Simulation summary

According to DFT-LDA, rhombohedral Zn3Mg2S2Te3 (R3m) (remark: doubtful: it includes the strain energy of another functional's geometry) has a heat of formation of -0.7 eV atom⁻¹.

According to SCAN+rVV10, Sr5MgIn4 (P4/mmm) (remark: doubtful: it includes the strain energy of another functional's geometry) has a heat of formation of -0.5 eV atom⁻¹.

According to PET-OMat-S (machine-learned potential), monoclinic GaCoMo4Se5S3 (Cm) has a heat of formation of -0.5 eV atom⁻¹.

According to SevenNet-l3i5 (machine-learned potential), monoclinic KGeF2Cl (P21/m) has a heat of formation of -2.1 eV atom⁻¹.

According to r2SCAN meta-GGA, K4AsP3H4 (P1) (remark: doubtful: it includes the strain energy of another functional's geometry) has a heat of formation of -0.4 eV atom⁻¹.

At the HSE06 hybrid DFT level, Fr4HfTe4 (I-42m) (remark: doubtful: it includes the strain energy of another functional's geometry) shows a heat of formation of -1.1 eV atom⁻¹.

According to HSE06 hybrid DFT, monoclinic ZrTl2Cl4Br2 (C2/m) has a heat of formation of -1.6 eV atom⁻¹.

At the PBEsol+D3 level, triclinic GaS2 (P-1) (remark: doubtful: it includes the strain energy of another functional's geometry) shows a heat of formation of -0.5 eV atom⁻¹.